Formula, Symmetry, Functional, Result
Mg3AsN, P4/mbm, DFT (r2SCAN), EFG tensor eigenvalue V_zz for As -0.77 ×10²¹ V/m²; As-site field-gradient asymmetry parameter 0.54; As quadrupolar coupling constant C_Q (absolute value) 5.76 MHz; highest nuclear quadrupole resonance frequency of arsenic 3.01 MHz; EFG tensor eigenvalue V_zz for N -0.041 ×10²¹ V/m²; N-site field-gradient asymmetry parameter 0.00
AuSbSe, Pmn2_1, r2SCAN+rVV10, EFG tensor eigenvalue V_zz for Sb 22.0 ×10²¹ V/m²; Sb-site field-gradient asymmetry parameter 0.00; Sb quadrupolar coupling constant C_Q (absolute value) 289 MHz; highest nuclear quadrupole resonance frequency of antimony 86.8 MHz; EFG tensor eigenvalue V_zz for Se 16.3 ×10²¹ V/m²; Se-site field-gradient asymmetry parameter 0.20
F3Mn2O, Cmcm, r2SCAN+U, EFG tensor eigenvalue V_zz for O -10.0 ×10²¹ V/m²; O-site field-gradient asymmetry parameter 0.20; O quadrupolar coupling constant C_Q (absolute value) 6.19 MHz; highest nuclear quadrupole resonance frequency of oxygen 1.84 MHz
ScP5, P21/m, DFT (r2SCAN), EFG tensor eigenvalue V_zz for Sc 2.93 ×10²¹ V/m²; Sc-site field-gradient asymmetry parameter 0.02; Sc quadrupolar coupling constant C_Q (absolute value) 15.6 MHz; highest nuclear quadrupole resonance frequency of scandium 3.34 MHz
Ag6AuGe, Amm2, DFT (r2SCAN), EFG tensor eigenvalue V_zz for Ge 1.46 ×10²¹ V/m²; Ge-site field-gradient asymmetry parameter 0.46; Ge quadrupolar coupling constant C_Q (absolute value) 6.93 MHz; highest nuclear quadrupole resonance frequency of germanium 1.13 MHz
BHO9P2RbSc, P-1, DFT (r2SCAN), EFG tensor eigenvalue V_zz for Rb 2.56 ×10²¹ V/m²; Rb-site field-gradient asymmetry parameter 0.60; Rb quadrupolar coupling constant C_Q (absolute value) 8.28 MHz; highest nuclear quadrupole resonance frequency of rubidium 4.38 MHz; EFG tensor eigenvalue V_zz for Sc 1.56 ×10²¹ V/m²; Sc-site field-gradient asymmetry parameter 0.47
Ag2MgSe4Sn, I-4, r2SCAN+rVV10, EFG tensor eigenvalue V_zz for Se 27.7 ×10²¹ V/m²; Se-site field-gradient asymmetry parameter 0.07
FeGe4Zn, I4/mcm, DFT (r2SCAN), EFG tensor eigenvalue V_zz for Ge 4.99 ×10²¹ V/m²; Ge-site field-gradient asymmetry parameter 0.84; Ge quadrupolar coupling constant C_Q (absolute value) 23.7 MHz; highest nuclear quadrupole resonance frequency of germanium 3.71 MHz
CaFGe, R-3m, DFT (r2SCAN), EFG tensor eigenvalue V_zz for Ca -0.22 ×10²¹ V/m²; Ca-site field-gradient asymmetry parameter 0.00; Ca quadrupolar coupling constant C_Q (absolute value) 0.215 MHz; highest nuclear quadrupole resonance frequency of calcium 0.046 MHz; EFG tensor eigenvalue V_zz for Ge -6.22 ×10²¹ V/m²; Ge-site field-gradient asymmetry parameter 0.00
ordered K0.5Na0.5CoCl3, C2/c, r2SCAN+U+rVV10, EFG tensor eigenvalue V_zz for K 1.33 ×10²¹ V/m²; K-site field-gradient asymmetry parameter 0.46; K quadrupolar coupling constant C_Q (absolute value) 1.94 MHz; highest nuclear quadrupole resonance frequency of potassium 1.00 MHz; EFG tensor eigenvalue V_zz for Na -1.08 ×10²¹ V/m²; Na-site field-gradient asymmetry parameter 0.20
KNaMnSi4O10, P-1, r2SCAN+U, EFG tensor eigenvalue V_zz for K 2.30 ×10²¹ V/m²; K-site field-gradient asymmetry parameter 0.50; K quadrupolar coupling constant C_Q (absolute value) 3.35 MHz; highest nuclear quadrupole resonance frequency of potassium 1.74 MHz; EFG tensor eigenvalue V_zz for Na -1.53 ×10²¹ V/m²; Na-site field-gradient asymmetry parameter 0.93
C11H10Cl2N4OZn, Fdd2, r2SCAN+rVV10, EFG tensor eigenvalue V_zz for Zn 0.87 ×10²¹ V/m²; Zn-site field-gradient asymmetry parameter 0.55; Zn quadrupolar coupling constant C_Q (absolute value) 2.58 MHz; highest nuclear quadrupole resonance frequency of zinc 0.734 MHz; EFG tensor eigenvalue V_zz for O -13.2 ×10²¹ V/m²; O-site field-gradient asymmetry parameter 0.52
Co6HfMn6, Immm, DFT (r2SCAN), EFG tensor eigenvalue V_zz for Hf 6.46 ×10²¹ V/m²; Hf-site field-gradient asymmetry parameter 0.12; Hf quadrupolar coupling constant C_Q (absolute value) 526 MHz; highest nuclear quadrupole resonance frequency of hafnium 113 MHz
AgGa2LaRh, P4/nmm, DFT (r2SCAN), EFG tensor eigenvalue V_zz for Ag -0.94 ×10²¹ V/m²; Ag-site field-gradient asymmetry parameter 0.00
BaScSe3, C2/m, r2SCAN+rVV10, EFG tensor eigenvalue V_zz for Ba 11.4 ×10²¹ V/m²; Ba-site field-gradient asymmetry parameter 0.85; Ba quadrupolar coupling constant C_Q (absolute value) 64.9 MHz; highest nuclear quadrupole resonance frequency of barium 36.1 MHz; EFG tensor eigenvalue V_zz for Sc 2.79 ×10²¹ V/m²; Sc-site field-gradient asymmetry parameter 0.46
Ta2SeS3, P-6m2, r2SCAN+rVV10, EFG tensor eigenvalue V_zz for Se -4.18 ×10²¹ V/m²; Se-site field-gradient asymmetry parameter 0.00
Y2CuAl, P4/mmm, DFT (r2SCAN), EFG tensor eigenvalue V_zz for Y -0.86 ×10²¹ V/m²; Y-site field-gradient asymmetry parameter 0.00; EFG tensor eigenvalue V_zz for Cu 0.34 ×10²¹ V/m²; Cu-site field-gradient asymmetry parameter 0.00; Cu quadrupolar coupling constant C_Q (absolute value) 1.81 MHz; highest nuclear quadrupole resonance frequency of copper 0.907 MHz
CuNbPdRh, I-4m2, DFT (r2SCAN), EFG tensor eigenvalue V_zz for Nb -2.00 ×10²¹ V/m²; Nb-site field-gradient asymmetry parameter 0.00; Nb quadrupolar coupling constant C_Q (absolute value) 15.5 MHz; highest nuclear quadrupole resonance frequency of niobium 2.58 MHz; EFG tensor eigenvalue V_zz for Rh 1.74 ×10²¹ V/m²; Rh-site field-gradient asymmetry parameter 0.00
Al2PdY, Cmcm, DFT (r2SCAN), EFG tensor eigenvalue V_zz for Y -6.29 ×10²¹ V/m²; Y-site field-gradient asymmetry parameter 0.91; EFG tensor eigenvalue V_zz for Pd 4.30 ×10²¹ V/m²; Pd-site field-gradient asymmetry parameter 0.10; Pd quadrupolar coupling constant C_Q (absolute value) 68.6 MHz; highest nuclear quadrupole resonance frequency of palladium 20.5 MHz
Dy2Ge2Mg, P4/mbm, DFT (r2SCAN), EFG tensor eigenvalue V_zz for Mg -0.39 ×10²¹ V/m²; Mg-site field-gradient asymmetry parameter 0.00; Mg quadrupolar coupling constant C_Q (absolute value) 1.87 MHz; highest nuclear quadrupole resonance frequency of magnesium 0.562 MHz; EFG tensor eigenvalue V_zz for Ge 9.58 ×10²¹ V/m²; Ge-site field-gradient asymmetry parameter 0.84
La5NO2S4, C2/m, DFT (r2SCAN), EFG tensor eigenvalue V_zz for N 0.94 ×10²¹ V/m²; N-site field-gradient asymmetry parameter 0.97; N quadrupolar coupling constant C_Q (absolute value) 0.463 MHz; highest nuclear quadrupole resonance frequency of nitrogen 0.460 MHz
ordered Hf0.25Zr0.75C, Pm-3m, DFT (r2SCAN), EFG tensor eigenvalue V_zz for Hf 0.00 ×10²¹ V/m²; EFG tensor eigenvalue V_zz for Zr -0.17 ×10²¹ V/m²; Zr-site field-gradient asymmetry parameter 0.00; Zr quadrupolar coupling constant C_Q (absolute value) 0.711 MHz; highest nuclear quadrupole resonance frequency of zirconium 0.213 MHz
ordered W0.5Mo0.5Ni2, Pmmm, DFT (r2SCAN), EFG tensor eigenvalue V_zz for W -2.98 ×10²¹ V/m²; W-site field-gradient asymmetry parameter 0.29; EFG tensor eigenvalue V_zz for Mo -1.22 ×10²¹ V/m²; Mo-site field-gradient asymmetry parameter 0.48; Mo quadrupolar coupling constant C_Q (absolute value) 0.650 MHz; highest nuclear quadrupole resonance frequency of molybdenum 0.187 MHz
Cr3NiS6, R-3, DFT (r2SCAN), EFG tensor eigenvalue V_zz for Ni -1.58 ×10²¹ V/m²; Ni-site field-gradient asymmetry parameter 0.00; Ni quadrupolar coupling constant C_Q (absolute value) 6.19 MHz; highest nuclear quadrupole resonance frequency of nickel 3.09 MHz; EFG tensor eigenvalue V_zz for S 3.69 ×10²¹ V/m²; S-site field-gradient asymmetry parameter 0.25
BaFe4LuO7, P2_1, r2SCAN+U, EFG tensor eigenvalue V_zz for Ba -7.47 ×10²¹ V/m²; Ba-site field-gradient asymmetry parameter 0.37; Ba quadrupolar coupling constant C_Q (absolute value) 42.6 MHz; highest nuclear quadrupole resonance frequency of barium 21.8 MHz; EFG tensor eigenvalue V_zz for Lu 5.22 ×10²¹ V/m²; Lu-site field-gradient asymmetry parameter 0.47
O6Sr2VY, C2/m, DFT (r2SCAN), EFG tensor eigenvalue V_zz for V 0.41 ×10²¹ V/m²; V-site field-gradient asymmetry parameter 0.33; V quadrupolar coupling constant C_Q (absolute value) 0.520 MHz; highest nuclear quadrupole resonance frequency of vanadium 0.110 MHz
AgCa5, Pnma, DFT (r2SCAN), EFG tensor eigenvalue V_zz for Ag -4.35 ×10²¹ V/m²; Ag-site field-gradient asymmetry parameter 0.89
Al12Cu5La2, R-3m, DFT (r2SCAN), EFG tensor eigenvalue V_zz for La -2.00 ×10²¹ V/m²; La-site field-gradient asymmetry parameter 0.00; La quadrupolar coupling constant C_Q (absolute value) 9.95 MHz; highest nuclear quadrupole resonance frequency of lanthanum 2.13 MHz
GeMnPt, P-6m2, DFT (r2SCAN), EFG tensor eigenvalue V_zz for Mn -0.01 ×10²¹ V/m²; EFG tensor eigenvalue V_zz for Ge 11.8 ×10²¹ V/m²; Ge-site field-gradient asymmetry parameter 0.00; Ge quadrupolar coupling constant C_Q (absolute value) 55.8 MHz; highest nuclear quadrupole resonance frequency of germanium 9.29 MHz
CrNiTe3, R-3, DFT (r2SCAN), EFG tensor eigenvalue V_zz for Ni -0.07 ×10²¹ V/m²; Ni-site field-gradient asymmetry parameter 0.00; Ni quadrupolar coupling constant C_Q (absolute value) 0.277 MHz; highest nuclear quadrupole resonance frequency of nickel 0.138 MHz; EFG tensor eigenvalue V_zz for Cr 0.68 ×10²¹ V/m²; Cr-site field-gradient asymmetry parameter 0.00
Ir8La3Sn, R3m, DFT (r2SCAN), EFG tensor eigenvalue V_zz for Sn -6.34 ×10²¹ V/m²; Sn-site field-gradient asymmetry parameter 0.00
MnPd3Zn12, P4/mmm, DFT (r2SCAN), EFG tensor eigenvalue V_zz for Mn 1.68 ×10²¹ V/m²; Mn-site field-gradient asymmetry parameter 0.00; Mn quadrupolar coupling constant C_Q (absolute value) 13.4 MHz; highest nuclear quadrupole resonance frequency of manganese 4.02 MHz